When Au5Ag [P-62m] (strained +2.25% in shear between [0001] and [11-20]) is calculated with DFT (PBEsol), the lowest optical phonon at the zone centre (negative if imaginary) is 46.83 cm⁻¹.